Relaxed structures from a DFT study of N substituting for O at the (011) twin boundary in monoclinic HfO2

They can include metastable forms and reference structures, such as a clean host or a free molecule. Learned potentials proposed many of the starting structures, and made any amorphous part.

A periodic cell (Hf108NO215, charge -1), relaxed in r2SCAN:
324
Lattice="9.3556 -7.3571 0 5.9847 7.3571 0 -0.0218 0.1695 32.8333" pbc="T T T"
O 9.626 -6.735 0.189
O 5.384 0.623 0.19
O 10.497 0.623 0.19
O 5.929 -1.959 1.075
O 11.042 -1.959 1.076
O 6.8 5.398 1.076
Hf 8.996 -5.006 1.443
O 8.307 -2.897 1.418
O 3.011 0.943 1.395
O 8.124 0.943 1.395
O 13.238 0.943 1.394
Hf 4.753 2.351 1.444
Hf 9.867 2.351 1.444
O 4.064 4.46 1.419
O 9.178 4.46 1.419
Hf 4.305 -0.872 1.624
Hf 9.419 -0.872 1.624
Hf 14.532 -0.872 1.624
O 10.73 -4.427 2.277
O 6.487 2.93 2.278
O 11.6 2.93 2.278
O 9.533 -6.734 2.655
O 5.291 0.622 2.655
O 10.404 0.622 2.655
Hf 6.76 -2.788 2.933
Hf 11.874 -2.788 2.934
Hf 7.631 4.569 2.933
O 2.685 -0.864 3.165
O 7.799 -0.864 3.166
O 12.912 -0.863 3.165
O 7.897 -4.648 3.328
Hf 2.045 1.17 3.322
Hf 7.157 1.17 3.322
Hf 12.271 1.17 3.321
O 3.655 2.709 3.329
O 8.768 2.708 3.329
O 4.984 -1.904 3.434
O 10.096 -1.905 3.434
O 5.855 5.453 3.434
O 10.326 -5.421 4.876
O 6.082 1.934 4.876
O 11.196 1.935 4.876
O 7.393 -2.732 4.955
O 12.507 -2.731 4.957
Hf 3.881 -1.236 5.031
Hf 8.995 -1.235 5.032
Hf 14.109 -1.235 5.032
O 8.265 4.625 4.955
O 3.216 0.8 5.115
O 8.328 0.801 5.115
O 13.443 0.802 5.113
Hf 8.537 -4.596 5.39
Hf 4.293 2.761 5.393
Hf 9.407 2.759 5.391
O 5.622 -0.646 5.929
O 10.738 -0.644 5.926
O 6.497 6.712 5.926
O 4.566 -3.003 5.996
O 9.68 -3.002 5.997
O 5.438 4.355 5.995
Hf 1.647 0.928 6.633
Hf 6.757 0.928 6.633
Hf 11.875 0.928 6.633
O 6.968 -4.492 6.874
Hf 6.332 -2.447 6.898
Hf 11.447 -2.442 6.899
O 2.723 2.867 6.875
O 7.839 2.865 6.875
Hf 7.204 4.911 6.897
O 2.785 -0.962 6.997
O 7.897 -0.963 6.995
O 13.014 -0.957 6.996
O 9.238 -5.548 7.18
O 4.995 1.814 7.185
O 10.111 1.81 7.184
O 5.189 -1.807 8.46
O 10.3 -1.797 8.456
O 6.063 5.554 8.457
O 2.292 0.97 8.648
O 7.406 0.964 8.646
O 12.518 0.968 8.65
Hf 8.107 -4.904 8.772
O 7.46 -2.86 8.769
O 12.577 -2.853 8.764
Hf 8.973 2.449 8.772
Hf 3.852 2.46 8.776
O 8.337 4.495 8.769
Hf 3.43 -0.915 9.031
Hf 8.541 -0.918 9.031
Hf 13.658 -0.912 9.038
O 9.871 -4.346 9.644
O 8.814 -6.699 9.722
O 4.566 0.654 9.718
O 9.68 0.651 9.723
O 5.626 3.008 9.65
O 10.739 3.005 9.651
Hf 5.894 -2.756 10.269
Hf 11.012 -2.746 10.272
Hf 6.771 4.606 10.264
O 1.86 -0.795 10.522
O 6.962 -0.795 10.533
O 12.086 -0.799 10.532
Hf 6.303 1.245 10.64
Hf 11.431 1.233 10.638
Hf 1.206 1.254 10.647
O 7.041 -4.621 10.687
O 7.909 2.734 10.69
O 2.805 2.752 10.69
O 4.108 -1.924 10.772
O 9.205 -1.933 10.768
O 4.984 5.431 10.761
O 9.451 -5.414 12.214
O 5.21 1.899 12.223
O 10.315 1.922 12.211
O 6.521 -2.715 12.318
O 11.57 -2.698 12.303
Hf 3.027 -1.151 12.339
Hf 8.135 -1.163 12.337
O 7.415 4.653 12.306
Hf 13.299 -1.189 12.371
O 2.373 0.858 12.467
O 7.505 0.865 12.478
O 12.612 0.887 12.483
Hf 7.667 -4.572 12.729
Hf 8.539 2.792 12.731
Hf 3.463 2.856 12.764
O 4.892 -0.623 13.006
O 9.974 -0.595 12.992
O 5.798 6.776 12.976
O 8.788 -2.914 13.404
O 9.672 4.434 13.39
N 4.499 4.471 13.502
Hf 0.799 0.893 14.034
Hf 5.883 0.875 14.037
Hf 10.992 0.893 14.023
O 6.12 -4.462 14.242
O 11.227 -4.476 14.241
Hf 5.43 -2.356 14.208
Hf 10.558 -2.349 14.169
O 12.218 -0.876 14.242
O 7.002 2.88 14.233
Hf 6.296 4.998 14.164
O 2.086 -0.906 14.258
O 7.157 -0.937 14.253
O 8.501 -5.404 14.581
O 4.242 1.901 14.6
O 9.369 1.971 14.587
O 4.804 -0.664 15.494
O 9.889 -0.638 15.475
O 5.66 6.697 15.483
Hf 7.384 -4.619 16.025
O 6.542 -2.708 16.01
O 11.63 -2.691 15.983
Hf 13.137 -1.099 16.022
Hf 3.16 2.771 16.019
Hf 8.241 2.75 16.027
O 7.393 4.652 16.023
Hf 2.909 -1.061 16.071
Hf 8.027 -1.07 16.067
O 1.913 0.948 16.137
O 7.025 0.943 16.123
O 12.146 0.945 16.128
O 3.905 -2.938 16.291
O 9.01 -2.935 16.318
O 4.724 4.406 16.432
O 8.521 -5.44 17.511
O 4.274 1.909 17.513
O 9.393 1.918 17.504
Hf 5.339 -2.549 17.764
Hf 10.46 -2.546 17.766
O 12.043 -1.057 17.838
Hf 6.215 4.809 17.801
O 6.134 -4.507 17.916
O 11.261 -4.495 17.909
O 6.912 -1.052 17.855
O 1.805 -1.05 17.858
O 7.005 2.841 17.927
Hf 0.807 0.857 18.018
Hf 5.915 0.855 18.019
Hf 11.039 0.852 18.005
O 4.438 -0.723 18.286
O 9.557 -0.718 18.284
O 5.334 6.641 18.328
O 8.909 -3.104 19.034
O 9.778 4.25 19.028
O 4.689 4.242 19.101
Hf 7.683 -4.664 19.363
Hf 3.445 2.691 19.364
Hf 8.559 2.684 19.364
O 2.324 0.792 19.582
O 7.442 0.787 19.582
O 12.553 0.79 19.576
Hf 2.961 -1.258 19.682
Hf 8.074 -1.262 19.68
Hf 13.188 -1.261 19.683
O 6.516 -2.704 19.794
O 11.625 -2.699 19.792
O 7.394 4.654 19.801
O 9.32 -5.807 19.893
O 5.069 1.518 19.893
O 10.189 1.53 19.886
O 4.253 -1.602 21.222
O 9.365 -1.601 21.222
O 5.127 5.771 21.232
O 7.011 -4.672 21.388
O 2.769 2.687 21.388
O 7.882 2.682 21.388
Hf 1.194 1.238 21.465
Hf 6.308 1.233 21.464
Hf 11.421 1.234 21.46
O 1.871 -0.778 21.584
O 6.983 -0.782 21.583
O 12.097 -0.779 21.582
Hf 5.871 -2.739 21.788
Hf 10.985 -2.737 21.787
Hf 6.737 4.621 21.79
O 9.748 -4.285 22.21
O 5.504 3.068 22.203
O 10.617 3.068 22.201
O 8.914 -6.657 22.604
O 4.67 0.695 22.602
O 9.783 0.696 22.597
Hf 3.438 -0.849 23.032
Hf 8.552 -0.849 23.032
Hf 13.666 -0.846 23.034
Hf 8.109 -4.836 23.334
O 7.441 -2.81 23.258
O 12.555 -2.81 23.258
Hf 3.866 2.521 23.333
Hf 8.979 2.521 23.331
O 8.31 4.546 23.256
O 2.308 1.062 23.456
O 7.421 1.06 23.455
O 12.534 1.061 23.455
O 5.074 -1.956 23.623
O 10.19 -1.95 23.622
O 5.945 5.403 23.627
O 9.352 -5.23 24.898
O 5.111 2.128 24.896
O 10.224 2.127 24.895
O 2.769 -0.892 25.066
O 7.883 -0.892 25.066
O 12.996 -0.891 25.069
Hf 6.321 -2.348 25.164
Hf 11.435 -2.347 25.164
Hf 7.193 5.009 25.165
O 6.986 -4.373 25.259
O 2.744 2.984 25.259
O 7.857 2.983 25.259
Hf 1.637 1.025 25.471
Hf 6.75 1.025 25.471
Hf 11.864 1.025 25.471
O 5.52 -0.523 25.915
O 10.634 -0.522 25.916
O 6.393 6.835 25.917
O 4.69 -2.897 26.317
O 9.803 -2.896 26.316
O 5.561 4.461 26.319
Hf 8.561 -4.444 26.712
Hf 4.319 2.913 26.712
Hf 9.432 2.913 26.711
O 3.203 0.954 26.933
O 8.316 0.954 26.933
O 13.43 0.955 26.934
Hf 3.879 -1.062 27.032
Hf 8.992 -1.061 27.032
Hf 14.106 -1.061 27.033
O 7.422 -2.518 27.127
O 12.535 -2.518 27.127
O 8.293 4.839 27.127
O 10.174 -5.585 27.301
O 5.931 1.771 27.301
O 11.044 1.772 27.3
O 5.115 -1.348 28.625
O 10.228 -1.349 28.625
O 5.987 6.009 28.626
O 7.917 -4.484 28.721
O 3.675 2.872 28.721
O 8.788 2.872 28.72
Hf 2.118 1.43 28.821
Hf 7.231 1.43 28.82
Hf 12.345 1.431 28.82
O 2.744 -0.622 28.929
O 7.857 -0.622 28.929
O 12.97 -0.622 28.929
Hf 6.746 -2.515 29.134
Hf 11.86 -2.515 29.134
Hf 7.617 4.842 29.134
O 5.529 -4.082 29.491
O 10.643 -4.082 29.492
O 6.401 3.275 29.491
O 0.668 0.892 30.269
O 5.781 0.892 30.269
O 10.894 0.892 30.268
Hf 4.269 -0.691 30.485
Hf 9.382 -0.691 30.485
Hf 14.496 -0.691 30.486
O 8.293 -2.67 30.589
O 3.29 1.21 30.644
O 8.403 1.21 30.644
O 13.517 1.21 30.644
O 4.051 4.687 30.589
O 9.164 4.687 30.589
Hf 9.07 -4.637 30.722
Hf 4.828 2.721 30.722
Hf 9.941 2.72 30.722
O 5.899 -1.758 31.002
O 11.012 -1.757 31.002
O 6.77 5.6 31.002
O 10.466 -4.264 32.241
O 6.224 3.093 32.24
O 11.337 3.093 32.239
O 3.133 -0.776 32.379
O 8.247 -0.775 32.379
O 13.36 -0.775 32.379
Hf 2.124 1.225 32.406
Hf 7.238 1.225 32.406
Hf 12.351 1.225 32.406
O 7.845 -4.492 32.47
Hf 7.036 -2.573 32.476
Hf 12.149 -2.573 32.477
O 3.602 2.865 32.47
O 8.716 2.865 32.47
Hf 7.907 4.784 32.476

A periodic cell (Hf108NO215, charge -1), relaxed in r2SCAN:
324
Lattice="9.3556 -7.3571 0 5.9847 7.3571 0 -0.0218 0.1695 32.8333" pbc="T T T"
O 9.632 -6.744 0.242
O 5.39 0.614 0.242
O 10.504 0.613 0.242
O 5.933 -1.972 1.129
O 11.046 -1.972 1.129
O 6.804 5.385 1.129
O 3.016 0.929 1.449
O 8.13 0.929 1.449
O 13.243 0.929 1.449
Hf 8.999 -5.019 1.5
O 8.311 -2.91 1.473
Hf 4.757 2.338 1.5
Hf 9.871 2.338 1.5
O 4.068 4.447 1.473
O 9.182 4.447 1.472
Hf 4.309 -0.886 1.679
Hf 9.423 -0.886 1.679
Hf 14.536 -0.886 1.679
O 10.734 -4.442 2.331
O 6.493 2.915 2.329
O 11.606 2.916 2.33
O 9.537 -6.75 2.709
O 5.296 0.608 2.709
O 10.409 0.608 2.709
Hf 6.765 -2.802 2.988
Hf 11.878 -2.802 2.989
Hf 7.636 4.555 2.988
O 2.689 -0.878 3.219
O 7.803 -0.878 3.219
O 12.916 -0.878 3.22
O 7.901 -4.663 3.383
Hf 2.048 1.155 3.377
Hf 7.162 1.155 3.376
Hf 12.276 1.155 3.376
O 3.659 2.694 3.383
O 8.773 2.694 3.383
O 4.987 -1.919 3.488
O 10.101 -1.92 3.489
O 5.858 5.436 3.488
O 10.329 -5.437 4.931
O 6.088 1.921 4.93
O 11.201 1.921 4.93
O 7.398 -2.747 5.009
O 12.511 -2.748 5.011
O 8.27 4.609 5.01
Hf 3.886 -1.251 5.087
Hf 8.999 -1.251 5.087
Hf 14.113 -1.251 5.087
O 3.22 0.785 5.168
O 8.334 0.786 5.169
O 13.447 0.785 5.168
Hf 8.541 -4.613 5.446
Hf 4.298 2.744 5.447
Hf 9.412 2.745 5.447
O 5.629 -0.662 5.982
O 10.741 -0.661 5.983
O 6.502 6.694 5.978
O 4.571 -3.018 6.052
O 9.682 -3.018 6.053
O 5.441 4.339 6.054
Hf 1.651 0.91 6.69
Hf 6.764 0.912 6.688
Hf 11.879 0.913 6.688
O 6.974 -4.503 6.929
O 2.728 2.847 6.928
O 7.843 2.85 6.93
Hf 6.338 -2.46 6.954
Hf 11.449 -2.461 6.955
O 13.016 -0.977 7.05
Hf 7.21 4.897 6.954
O 2.792 -0.979 7.05
O 7.904 -0.979 7.051
O 9.24 -5.569 7.237
O 4.998 1.791 7.234
O 10.115 1.796 7.238
O 5.196 -1.819 8.518
O 10.31 -1.814 8.517
O 6.075 5.55 8.514
O 2.294 0.947 8.704
O 7.413 0.946 8.7
O 12.525 0.958 8.698
Hf 8.112 -4.915 8.828
O 7.469 -2.872 8.826
O 12.576 -2.876 8.816
Hf 3.858 2.437 8.826
Hf 8.977 2.438 8.828
O 8.341 4.482 8.826
Hf 3.434 -0.931 9.089
Hf 8.553 -0.934 9.087
Hf 13.659 -0.935 9.086
O 9.883 -4.365 9.694
O 5.64 2.985 9.687
O 10.743 2.997 9.706
O 8.804 -6.719 9.792
O 4.573 0.638 9.772
O 9.686 0.639 9.778
Hf 5.902 -2.764 10.328
Hf 11.027 -2.764 10.336
Hf 6.769 4.591 10.325
O 1.869 -0.812 10.585
O 6.98 -0.808 10.589
O 12.096 -0.799 10.578
O 7.046 -4.628 10.744
Hf 1.186 1.226 10.713
Hf 6.313 1.23 10.688
Hf 11.435 1.226 10.691
O 2.808 2.722 10.739
O 7.914 2.716 10.741
O 4.118 -1.932 10.832
O 9.224 -1.948 10.83
O 4.959 5.366 10.793
O 9.483 -5.358 12.265
O 5.216 1.906 12.269
O 10.322 1.904 12.267
O 6.543 -2.715 12.378
O 11.63 -2.734 12.373
Hf 3.025 -1.169 12.399
Hf 8.157 -1.169 12.398
Hf 13.34 -1.148 12.409
O 7.435 4.62 12.364
O 2.416 0.873 12.534
O 7.512 0.856 12.533
O 12.614 0.885 12.538
Hf 7.682 -4.565 12.787
Hf 3.43 2.792 12.783
Hf 8.548 2.782 12.784
O 10.019 -0.615 13.043
N 5.811 6.745 13.038
O 4.897 -0.623 13.063
O 9.699 4.419 13.429
O 8.807 -2.908 13.471
O 4.567 4.415 13.452
Hf 0.762 0.836 14.059
Hf 5.892 0.878 14.091
Hf 11.01 0.876 14.079
Hf 10.581 -2.359 14.241
Hf 6.307 5.048 14.236
O 6.129 -4.457 14.301
O 11.276 -4.432 14.304
Hf 5.437 -2.35 14.271
O 2.127 -0.938 14.335
O 7.178 -0.933 14.312
O 12.295 -0.935 14.309
O 7.013 2.872 14.287
O 8.509 -5.388 14.636
O 4.271 1.954 14.643
O 9.392 1.961 14.639
O 4.83 -0.625 15.546
O 9.919 -0.636 15.521
O 5.7 6.719 15.622
Hf 7.397 -4.609 16.072
O 6.569 -2.696 16.069
O 11.662 -2.684 16.077
Hf 8.049 -1.064 16.127
Hf 13.148 -1.05 16.129
Hf 8.251 2.748 16.066
Hf 3.146 2.755 16.074
O 7.44 4.658 16.07
Hf 2.945 -1.048 16.15
O 1.959 0.943 16.216
O 7.049 0.944 16.183
O 12.153 0.945 16.179
O 3.954 -2.924 16.317
O 9.037 -2.932 16.366
O 4.778 4.426 16.351
O 8.521 -5.44 17.562
O 4.29 1.929 17.562
O 9.396 1.93 17.557
Hf 5.355 -2.55 17.819
Hf 10.467 -2.547 17.831
Hf 6.211 4.816 17.805
O 1.791 -1.058 17.919
O 6.909 -1.048 17.91
O 12.026 -1.04 17.914
O 6.136 -4.51 17.97
O 11.253 -4.504 17.972
O 7.002 2.851 17.966
Hf 0.807 0.851 18.056
Hf 5.919 0.86 18.062
Hf 11.031 0.866 18.069
O 4.42 -0.722 18.308
O 9.54 -0.715 18.319
O 5.309 6.637 18.36
O 8.907 -3.103 19.088
O 4.666 4.25 19.085
O 9.777 4.253 19.068
Hf 7.688 -4.67 19.416
Hf 3.445 2.687 19.413
Hf 8.551 2.694 19.411
O 2.328 0.788 19.629
O 7.443 0.793 19.629
O 12.554 0.793 19.638
Hf 2.956 -1.263 19.73
Hf 8.073 -1.26 19.731
Hf 13.19 -1.262 19.738
O 6.515 -2.703 19.846
O 11.628 -2.703 19.848
O 9.32 -5.82 19.941
O 5.072 1.518 19.94
O 10.186 1.533 19.94
O 7.394 4.644 19.852
O 4.253 -1.608 21.269
O 9.368 -1.602 21.271
O 5.124 5.747 21.278
O 7.013 -4.672 21.441
O 2.771 2.682 21.439
O 7.885 2.679 21.441
Hf 1.197 1.232 21.511
Hf 6.31 1.231 21.513
Hf 11.424 1.233 21.515
O 1.87 -0.784 21.632
O 6.985 -0.783 21.631
O 12.099 -0.783 21.637
Hf 5.873 -2.742 21.84
Hf 10.986 -2.741 21.841
Hf 6.745 4.613 21.841
O 9.749 -4.291 22.257
O 5.505 3.063 22.253
O 10.62 3.066 22.255
O 8.913 -6.665 22.647
O 4.671 0.69 22.649
O 9.785 0.692 22.649
Hf 3.44 -0.854 23.081
Hf 8.554 -0.854 23.083
Hf 13.669 -0.854 23.085
O 7.444 -2.814 23.309
O 12.557 -2.816 23.31
O 8.316 4.541 23.309
Hf 8.112 -4.842 23.385
Hf 3.868 2.514 23.384
Hf 8.982 2.514 23.384
O 2.31 1.055 23.505
O 7.423 1.054 23.505
O 12.537 1.057 23.506
O 5.078 -1.956 23.673
O 10.191 -1.956 23.674
O 5.95 5.399 23.676
O 9.355 -5.24 24.947
O 5.113 2.119 24.946
O 10.226 2.118 24.946
O 2.773 -0.898 25.116
O 7.887 -0.898 25.117
O 13 -0.898 25.118
Hf 6.325 -2.354 25.216
Hf 11.438 -2.354 25.216
Hf 7.197 5.003 25.217
O 6.989 -4.38 25.309
O 2.747 2.976 25.31
O 7.86 2.976 25.309
Hf 1.641 1.017 25.522
Hf 6.754 1.017 25.522
Hf 11.867 1.018 25.523
O 5.525 -0.53 25.968
O 10.638 -0.53 25.969
O 6.397 6.827 25.969
O 4.692 -2.904 26.365
O 9.805 -2.904 26.366
O 5.564 4.453 26.367
Hf 8.565 -4.453 26.763
Hf 4.322 2.904 26.763
Hf 9.436 2.904 26.763
O 3.207 0.946 26.985
O 8.32 0.946 26.985
O 13.434 0.946 26.985
Hf 3.883 -1.07 27.085
Hf 8.996 -1.07 27.085
Hf 14.109 -1.07 27.085
O 7.425 -2.526 27.178
O 12.538 -2.526 27.178
O 8.297 4.831 27.178
O 10.178 -5.592 27.351
O 5.935 1.765 27.351
O 11.049 1.765 27.351
O 5.119 -1.36 28.676
O 10.232 -1.36 28.677
O 5.99 5.998 28.677
O 7.921 -4.493 28.772
O 3.679 2.864 28.772
O 8.792 2.864 28.772
Hf 2.122 1.421 28.872
Hf 7.235 1.421 28.872
Hf 12.349 1.421 28.872
O 2.748 -0.631 28.981
O 7.861 -0.631 28.981
O 12.975 -0.631 28.981
Hf 6.751 -2.525 29.186
Hf 11.864 -2.525 29.186
Hf 7.622 4.833 29.186
O 5.533 -4.091 29.542
O 10.646 -4.092 29.542
O 6.404 3.266 29.541
O 0.67 0.882 30.318
O 5.784 0.882 30.317
O 10.897 0.882 30.317
Hf 4.273 -0.701 30.538
Hf 9.386 -0.701 30.538
Hf 14.5 -0.701 30.538
O 8.297 -2.682 30.641
O 4.055 4.676 30.641
O 9.168 4.676 30.641
O 3.293 1.201 30.696
O 8.407 1.201 30.696
O 13.52 1.201 30.697
Hf 9.076 -4.647 30.775
Hf 4.833 2.71 30.775
Hf 9.947 2.71 30.775
O 5.904 -1.767 31.054
O 11.017 -1.767 31.054
O 6.775 5.59 31.054
O 10.476 -4.274 32.288
O 6.234 3.083 32.287
O 11.347 3.083 32.288
O 3.139 -0.787 32.431
O 8.252 -0.787 32.431
O 13.365 -0.787 32.431
O 7.853 -4.504 32.524
Hf 7.04 -2.586 32.529
Hf 12.153 -2.586 32.529
Hf 2.131 1.214 32.46
Hf 7.244 1.215 32.46
Hf 12.357 1.214 32.46
O 3.611 2.853 32.524
O 8.724 2.853 32.524
Hf 7.911 4.771 32.529
